Calculated properties

[r²SCAN] Ga4Al4As7Sb (Cm), neutral point defect V_{Al} (site 4 of 4), supercell of 32 atoms: average outward relaxation of the first-neighbor shell around the defect = -0.082 angstrom, maximum atomic displacement in the host lattice = 0.122 angstrom
[RS-DDH] MgCdZnSe3 (Imm2): calculated widest gap in the density of states around E_F = 2.670 eV, calculated HOMO-LUMO energy gap ΔE_HL = 2.670 eV
[r²SCAN] MoMn2Si (C2/m): Debye temperature from elastic constants = 608.1 K
[LDA] SnHgS2(100) surface (P-1), slab thickness = 11.2 Å: electronic density of states near the Fermi level (within about 0.2 eV) = 0.356 states/eV per atom
[r²SCAN] Rb8K4As3P (Imm2): volume per atom = 40.1 Å³/atom
[LDA] Li2BaSiSTe2Se (Cm): volume per atom = 25.3 Å³/atom
[PBEsol] CuIn2Se3Cl (P1), neutral Cl vacancy, 35-atom cell, from the pure elements: E_form = 2.63 eV
[PBEsol] Mg4Pt5Al(110) surface (P4/mmm), slab thickness = 8.3 Å: surface energy γ = 1.63 J/m2